We ran DFT-r2SCAN on SbIn3O6 (P21/m) and found that its density is 7.166 g/cm³, its mean distance to the nearest neighbour is 2.103 Å, its lattice constant a is 8.917 Å, its lattice constant b is 3.361 Å, its lattice constant c is 9.047 Å and its β of the conventional cell is 106.0 °.

We ran DFT-r2SCAN on RhBaSi (P213) and found that its density is 6.085 g/cm³, its mean distance to the nearest neighbour is 2.574 Å, its lattice constant a is 6.641 Å and its mean distance from the Rh site to its 3 nearest neighbours is 2.375 Å.

When CuTiB (R3m) is calculated with DFT-r2SCAN, the density is 5.843 g/cm³, the mean distance to the nearest neighbour is 2.176 Å, the lattice constant a is 2.985 Å, the lattice constant c is 27.01 Å and the shortest distance from Cu to another atom is 2.467 Å.

When Sn2GeTeSe3 (P1) (P1 ordering, 42% unlike pairs) is calculated with DFT-r2SCAN, the density is 5.763 g/cm³, the mean distance to the nearest neighbour is 2.726 Å, the lattice constant a is 7.913 Å, the lattice constant b is 7.972 Å and the lattice constant c is 8.016 Å.

When Pt2Mg2Si3 (C2/m) is calculated with DFT-r2SCAN, the density is 7.811 g/cm³, the mean distance to the nearest neighbour is 2.517 Å, the lattice constant a is 9.363 Å, the lattice constant b is 4.005 Å, the lattice constant c is 6.518 Å and the β of the conventional cell is 114.5 °.

We ran DFT-r2SCAN on IrPtBaSi2 (I-4m2) and found that its density is 9.103 g/cm³, its mean distance to the nearest neighbour is 2.612 Å, its lattice constant a is 4.044 Å, its lattice constant c is 12.96 Å and its mean distance from the Si site to its 4 nearest neighbours is 2.401 Å.

When ordered Sr0.25Ca0.75Po (Pm-3m) is calculated with DFT-HSE06, the density is 5.960 g/cm³, the mean distance to the nearest neighbour is 3.313 Å, the lattice constant a is 6.625 Å and the mean distance from the Ca site to its 6 nearest neighbours is 3.313 Å.

When VNi2Si3 (Fmmm) is calculated with DFT-r2SCAN, the density is 5.251 g/cm³, the mean distance to the nearest neighbour is 2.336 Å, the lattice constant a is 7.550 Å, the lattice constant b is 7.777 Å and the lattice constant c is 10.88 Å.

We ran DFT-PBEsol on Hf5Os4Co (P4/mmm) and found that its density is 17.29 g/cm³, its mean distance to the nearest neighbour is 2.766 Å, its lattice constant a is 3.218 Å, its lattice constant c is 15.88 Å and its mean distance from the Os site to its first shell of neighbours is 2.899 Å.

When YMo4Cu3O12 (Im-3) is calculated with DFT-r2SCAN, the density is 6.640 g/cm³, the mean distance to the nearest neighbour is 2.027 Å, the lattice constant a is 7.535 Å and the mean distance from the Mo site to its 6 nearest neighbours is 1.985 Å.

When ordered In0.75Ga0.25Te0.25Se0.5S0.25 (Cm) (Cm ordering, 0% unlike pairs) is calculated with HSE06+D3, the density is 5.070 g/cm³, the mean distance to the nearest neighbour is 2.545 Å, the lattice constant a is 13.81 Å, the lattice constant b is 7.994 Å, the lattice constant c is 9.792 Å and the β of the conventional cell is 117.5 °.

When Ir3Fe (P63/mmc) is calculated with DFT-r2SCAN (remark: not the ground state), the density is 18.97 g/cm³, the mean distance to the nearest neighbour is 2.666 Å, the lattice constant a is 5.425 Å, the lattice constant c is 4.345 Å and the mean distance from the Fe site to its 12 nearest neighbours is 2.689 Å. Experimentally, Ir3Fe (chengdeite, Pm-3m) has a density of 19.3 g/cm³ (X-ray density).

We ran DFT-PBEsol on PuFe3B2 (P6/mmm) (remark: doubtful) and found that its density is 11.48 g/cm³, its mean distance to the nearest neighbour is 2.151 Å, its lattice constant a is 5.101 Å, its lattice constant c is 2.781 Å and its mean distance from the Fe site to its 4 nearest neighbours is 2.025 Å.

We ran DFT-r2SCAN on TaZr7Si8 (Cm) and found that its density is 6.270 g/cm³, its mean distance to the nearest neighbour is 2.577 Å, its lattice constant a is 10.55 Å, its lattice constant b is 7.571 Å, its lattice constant c is 6.927 Å and its β of the conventional cell is 90.31 °.

We ran DFT-PBEsol on Ni6Co2FeMn3 (Pmm2) and found that its density is 8.920 g/cm³, its mean distance to the nearest neighbour is 2.424 Å, its lattice constant a is 3.544 Å, its lattice constant b is 4.902 Å, its lattice constant c is 7.401 Å and its mean distance from the Co site to its 12 nearest neighbours is 2.465 Å.

When Ti2SiCrC4 (P3m1) is calculated with DFT-r2SCAN, the density is 3.914 g/cm³, the mean distance to the nearest neighbour is 1.947 Å, the lattice constant a is 3.216 Å, the lattice constant c is 10.60 Å and the mean distance from the Cr site to its 4 nearest neighbours is 1.937 Å.

When WSi3C4 (R3m) is calculated with DFT-r2SCAN, the density is 5.974 g/cm³, the mean distance to the nearest neighbour is 1.904 Å, the lattice constant a is 3.093 Å, the lattice constant c is 31.82 Å and the mean distance from the W site to its 4 nearest neighbours is 2.047 Å.

We ran DFT-r2SCAN on bcc Cr (biaxial ε∥ = +1%, (001) plane) and found that its density is 7.591 g/cm³, its mean distance to the nearest neighbour is 2.454 Å, its shortest distance from Cr to its first shell of neighbours is 2.454 Å, its longest distance from Cr to its first shell of neighbours is 2.454 Å and its strain normal to the (001) plane is -0.564 %. In experiments on unstrained Cr (Im-3m), the density is 7.19 g/cm³ (at STP).

When Ir3Co (I4/mmm) is calculated with DFT-PBEsol, the density is 20.00 g/cm³, the mean distance to the nearest neighbour is 2.650 Å, the lattice constant a is 3.748 Å, the lattice constant c is 7.516 Å and the mean distance from the Ir site to its 12 nearest neighbours is 2.652 Å.

When CrFe2Ru (I4/mmm) is calculated with DFT-PBEsol (remark: doubtful), the density is 9.726 g/cm³, the mean distance to the nearest neighbour is 2.505 Å, the lattice constant a is 3.542 Å, the lattice constant c is 7.206 Å and the mean distance from the Ru site to its 12 nearest neighbours is 2.519 Å.

When Pd3Ti3GeSi2 (Imm2) is calculated with DFT-r2SCAN, the density is 6.471 g/cm³, the mean distance to the nearest neighbour is 2.519 Å, the lattice constant a is 4.151 Å, the lattice constant b is 12.46 Å, the lattice constant c is 5.873 Å and the mean distance from the Pd site to its 8 nearest neighbours is 2.543 Å.

When Cu3Mg2Ge (P63/mmc) is calculated with DFT-r2SCAN, the density is 5.966 g/cm³, the mean distance to the nearest neighbour is 2.594 Å, the lattice constant a is 5.008 Å, the lattice constant c is 7.994 Å and the mean distance from the Mg site to its 16 nearest neighbours is 2.943 Å. In experiments on it, a = 5.058, c = 8.051 Å (Cu3Mg2Si type, hexagonal, single crystal).

When Ca2WTiO6 (C2/m) is calculated with DFT-r2SCAN, the density is 5.841 g/cm³, the mean distance to the nearest neighbour is 2.046 Å, the lattice constant a is 9.446 Å, the lattice constant b is 5.491 Å, the lattice constant c is 5.497 Å and the β of the conventional cell is 125.6 °.

We ran DFT-HSE06 on half-Heusler PbPdZr (F-43m) and found that its density is 10.18 g/cm³, its mean distance to the nearest neighbour is 2.778 Å, its lattice constant a is 6.416 Å and its mean distance from the Zr site to its 4 nearest neighbours is 2.778 Å.